At the hybrid DFT (HSE06) level, a complex of the iron interstitial and the hydrogen interstitial (Fe_i–H_i) in Si (charge +1, spin 1, about Cs symmetry, nucleus: Si with 4 Si at 2.34 to 2.36 Å and 1 H at 2.41 Å, 4.63 Å from the atom with the most spin) (remark: the isotropic part lacks core polarization) shows a smallest-magnitude principal value of the ²⁹Si hyperfine tensor of 14.6 MHz, an intermediate-magnitude principal value of the ²⁹Si hyperfine tensor of 15.3 MHz and a silicon-29 hyperfine interaction along the principal axis of strongest coupling of 16.7 MHz. At the r2SCAN+rVV10 on rescaled r2SCAN geometries level, diffusion of interstitial fluorine in Ag [#225] (remark: not checked against measurements) shows a 3D migration energy barrier Em without zero-point correction of 0.34 eV and an activation energy for three-dimensional migration including r2SCAN zero-point energy of 0.34 eV. At the DFT (r2SCAN) level, a Zn atom (neighbours O at 1.85, 1.90 and 2.04 Å; nearest metal Ga at 3.15 Å; 1.81 Å from the defect) at an O vacancy (charge +2; the missing O was bonded to 2 In, 1 Ga and 1 Zn; nearest metals Zn at 1.8 Å, Ga at 2.5 Å, In at 2.6 Å, In at 2.7 Å and Zn at 3.5 Å) in amorphous indium gallium zinc oxide with an atomic ratio of In:Ga:Zn = 4:2:3 (remark: not checked against measurements; a learned potential made the glass; the structure isn't a minimum in HSE06; without the cell's charged background, about 0.2 eV higher per unit of positive charge; with the core hole its sign may differ) shows a Zn 1s binding energy shift in the initial-state approximation, relative to the Zn mean in the pristine film of 0.82 eV and a defect-induced initial-state shift in the Zn 1s binding energy of the same atom of 1.06 eV. At the r2SCAN+rVV10 level, C_S in free-standing monolayer 1T-HfS2 (remark: one charge is never the lowest in HSE06 (negative U); such values missed their lab check) shows a (-/2-) charge transition level above the VBM of 0.98 eV, a (-/2-) charge transition level below the CBM of 0.64 eV and a (-1/-2) transition level referenced to vacuum of -5.73 eV. At the PBE0-D3(BJ)//ωB97X-D3(BJ) level, the gas-phase dissociative electron attachment e⁻ + TMDSO → (CH3)2SiHOSiH(CH2)CH3⁻ + H (parent molecule: 1,1,3,3-tetramethyldisiloxane) (remark: not checked against measurements) shows a thermodynamic threshold (T = 0 K) of 2.94 eV. According to vdW-DF2, atomic F adsorbed on TiN(111), with a full layer of F in the places of the next N (coverage of 1.08 nm⁻²) (remark: an idealized termination; a bond of the surface opens) has a shortest bond from adsorbate F to surface Ti of 2.06 angstrom. At the ωB97M(2)//PBE0-D3(BJ) level, the gas-phase reaction V(OMe)4 → VH(OMe)3 + HCHO (remark: not checked against measurements; the saddle lies below the separated products) shows a Δ‡H at 298 K (one step) of 217.8 kJ/mol. According to r2SCAN+rVV10, a 4-layer stack of InSe in AbbA BaaB AbbA BaaB stacking (site order: bottom to top, uppercase = anion) (remark: not checked against measurements) has a calculated bandgap energy of 1.20 eV. According to r2SCAN molecular dynamics, one impact of a neutral 15 eV Ar atom on amorphous SiO2 with 1.4 free OH groups per nm² (incident along the normal, aimed at a point 0.1 Å from the highest Si atom, on a line that passes 1.28 Å from O at the top and 1.96 Å from H 0.1 Å above the top, slab at 0 K, depths below the host's highest atom, negative above it) (remark: one trajectory, not a mean; a learned potential made the glass) has a slab KE at t = 64.3 fs of 6.50 eV, a slab KE at t = 82.3 fs of 6.11 eV, a slab KE at t = 100.3 fs of 5.40 eV, a slab KE at t = 118.3 fs of 6.12 eV and a slab KE at t = 158.8 fs of 4.60 eV. According to PBE0-D3(BJ)//ωB97X-D3(BJ), cleavage of the La(SiH3)Cl–Cl bond in gas-phase La(SiH3)Cl2 (remark: not checked against measurements) has a BDE at 0 K of 5.24 eV. At the r2SCAN+rVV10 level, one He atom in H-containing amorphous SiBCN (8 at.% H, simulated as Si28B24N54C8H10) (saddle-point configuration, bottleneck ring of one model cell (5 Si, 2 B, 7 N), center-to-nearest-atom distance 1.64 Å in the undisturbed glass, minimum contact distance 1.75 Å (He···H)) (remark: the glass is a bond-switching model) shows a Bader charge on He of -0.03 e, a largest atomic displacement u_max (glass atoms only) of 0.15 angstrom and a ΔE_strain of the amorphous host of 0.02 eV. According to PBE0-D3(BJ), the gas-phase reaction Rh(C5Me5)(chd) → Rh(C5Me5) + chd (chd: 1,3-cyclohexadiene) has a shortest Rh-C distance to the leaving ligand in the reactant of 2.093 angstrom, a longest Rh-C bond length to the leaving ligand in the reactant of 2.128 angstrom, a total Wiberg-Mayer bond index to the leaving ligand of 1.77, a Q_Bader(L), L = leaving ligand, reactant geometry of -0.29 e and a De to unrelaxed fragments of 532 kJ/mol. According to RPBE//rev-vdW-DF2, CH3C(CH)CHC(CH3)CH2O(ads) → CH3C(C)CHC(CH3)CH2O(ads) + H(ads) on the Ru(10-11) surface has an Ea from the adsorbed reactant of 0.43 eV. According to r2SCAN on r2SCAN+rVV10 geometries, the adsorbed product of the step O-H* + ZnEt2 → O-ZnEt* + C2H6 on amorphous InGaZnO4 surface at a coverage of 6.9 OH per nm² (surface coverage 0.86 nm⁻²) (remark: one small patch, and a learned potential made the glass; the surface is metastable, as it has a lower form; the product may have lower forms) has an adsorbate-induced vacuum level shift relative to the adsorbate-free surface of 0.12 eV. According to DD-RSH-CAM, Sb on Al's site in In3AlAs4 [P-43m] (an ordered alloy) has a nearest-neighbour Sb–As distance, charge state +2 of 2.61 angstrom and a Sb off-site displacement, q = +2 of 0.00 angstrom. According to r2SCAN+rVV10, the reaction O(surface) + 2 HCl(g) → 2 Cl(surface) + H2O(g) on (-111) surface of monoclinic ZrO2, bare at first, after ligand exchange of 0.8 O per nm² at a ratio of 2 Cl per O (surface unit cell of 1.33 nm²) (remark: not checked against measurements) has an average reaction energy from zero to this coverage of -2.45 eV. At the r2SCAN on r2SCAN+rVV10 geometries level, 2H-MoSe2 (P63/mmc) with Re on 2% of the Mo sites (3.2×10²⁰ cm⁻³) (bulk layered crystal, periodic array of neutral dopants, at the undoped r2SCAN+rVV10 lattice, no spin-orbit coupling) (remark: the same calculation in HSE06 missed its lab check) shows an optical effective mass along the c axis (undoped host, rigid bands, same electron concentration) of 0.583 mₑ and an optical effective mass normal to c of the undoped host at the same electron density in the rigid-band approximation of 0.670 mₑ. According to DFT-LDA, wurtzite AlN with Zn on 25% of the cation sites and Ti on 25% of the cation sites (stress-free, one quasi-random Al24Zn12Ti12N48 cell, uniform polarization reversal through the layered hexagonal structure) (remark: the same calculation in r2SCAN+rVV10 missed its lab check; real films switch at far lower fields) has an Ec (intrinsic, max. path slope, forward) of 12.4 MV/cm and an intrinsic coercive field from the maximum slope of the switching path, backward of 11.7 MV/cm. At the LAK level, HfRhGe [#62] (r2SCAN-relaxed structure, b < a < c) shows an average carrier speed at the Fermi level of 3.11 ×10⁵ m/s. According to transition-state theory on ωB97M-V//PBE0-D3(BJ), the gas-phase reaction Ta(vinyl)F4 → TaHF4 + C2H2 (remark: not checked against measurements) has a base-10 logarithm of the high-pressure limiting rate constant (in s⁻¹) at 200 °C of -8.9, a base-10 logarithm of the high-pressure limiting rate constant (in s⁻¹) at 300 °C of -5.0 and a base-10 logarithm of the high-pressure limiting rate constant (in s⁻¹) at 400 °C of -2.3. According to r2SCAN+rVV10, Ni_2 on graphene (lowest-energy flat-lying configuration) has a shortest Ni-Ni distance in the cluster of 2.23 angstrom, a d_min to surface C of 2.04 angstrom, an overall charge state of the cluster from Bader charge analysis of 0.43 e, a Hirshfeld net spin population N↑ − N↓ of the cluster of 2.0 μB and an adhesion energy relative to the free cluster frozen in its supported geometry (positive = bound) of 1.42 eV. At the HISS level, V_O near the Al2O3/4H-SiC(0001) interface (0.8 Å into the amorphous Al2O3 from interface 1, the Si face, (0001), of 4H-SiC against Al2O3, at a site bonded to 1 Al + 1 Si) (remark: one site in one model; a metastable level in HSE06; a lower structure may be missing; the same calculation in HSE06 missed its lab check) shows a +2/+1 trap level above the valence band edge of 4H-SiC of 1.58 eV. According to rev-vdW-DF2, a stack of α-In2Se3 (fourfold side down), α-In2Se3 (fourfold side down) and α-In2Se3 (fourfold side up) (bottom to top) in AbBcA CbBaC AcBbA stacking (site order: bottom to top, uppercase = anion) (remark: not checked against measurements; rough, as the gap is nearly or fully closed; a negative gap means that bands overlap) has a calculated bandgap energy of -0.08 eV. At the r2SCAN+SOC level, LaRh6Ge4 [#187] (structure optimized with r2SCAN) shows an average carrier speed at the Fermi level of 4.41 ×10⁵ m/s.